At the r2SCAN+rVV10 level, rhombohedral ScInAl2N4 (R-3m, #166) (remark: doubtful: it includes the strain energy of another functional's geometry) shows a heat of formation of -1.2 eV atom⁻¹.

According to DFT-HSE06, orthorhombic Ti2TaW3 (Cmmm, #65) has a heat of formation of 0.1 eV atom⁻¹.

At the rSCAN level, tetragonal Ti2Ge (I4/mmm, #139) (remark: doubtful: it includes the strain energy of another functional's geometry) shows a heat of formation of -0.5 eV atom⁻¹.

At the r2SCAN+D3(BJ)-ATM level, triclinic Be2ScWS3O3 (P1, #1) shows a heat of formation of -1.8 eV atom⁻¹.

At the optB88-vdW level, tetragonal LaSc2Zn (P4/mmm, #123) (remark: doubtful: it includes the strain energy of another functional's geometry) shows a heat of formation of -0.1 eV atom⁻¹.

At the DFT-PBEsol level, rhombohedral RbK2LaCl6 (R3, #146) shows a heat of formation of -2.2 eV atom⁻¹.

According to DFT (LDA), GaAlBSbP2 (C2) has a heat of formation of -0.1 eV atom⁻¹.

At the DFT-PBEsol level, hexagonal LaIr2Al3 (P6/mmm, #191) shows a heat of formation of -0.7 eV atom⁻¹.

According to DFT-r2SCAN, orthorhombic Eu2CdBi2 (Cmc21, #36) has a heat of formation of -0.9 eV atom⁻¹.

At the DFT-r2SCAN level, orthorhombic MgCd2ZnO4 (Pmm2, #25) shows a heat of formation of -1.7 eV atom⁻¹.

At the DFT-r2SCAN level, tetragonal CaZnLaAg (P4mm, #99) shows a heat of formation of -0.3 eV atom⁻¹.

According to DFT-PBEsol, Al2B4As5P (Cm) (remark: doubtful: it relaxed to a cell whose proportions differ from the given one's by over 8%) has a heat of formation of 0.0 eV atom⁻¹.

According to MS0, tetragonal AlB4P4Sb (I-4, #82) has a heat of formation of -0.3 eV atom⁻¹.

According to BLYP, cubic ScPdCuSn (F-43m, #216) has a heat of formation of -0.5 eV atom⁻¹.

At the r2SCAN+rVV10 level, tetragonal LaRuGe3 (I4mm, #107) shows a heat of formation of -0.7 eV atom⁻¹.

According to PET-OMat-S (machine-learned potential), cubic Cr2Ir (Fd-3m, #227) has a heat of formation of -0.1 eV atom⁻¹.